DFT results

DD-PBE0 on HSE06 geometries gives antisite Ga on the N sublattice in wurtzite GaN (No. 186) (charge +1, spin 3/2, about C3v symmetry, nucleus: Ga with 4 Ga at 2.33 to 2.34 Å, part of the defect and with the most spin) a ⁶⁹Ga quadrupole coupling constant of -0.62 MHz and a spin density integrated over the atom's Voronoi cell of 1.064 electrons.